Calculated properties

A nanosheet of cadmium(II) bromide (CdBr<sub>2</sub>) was studied in GGA-PBE, where its EA equals 4.1 eV.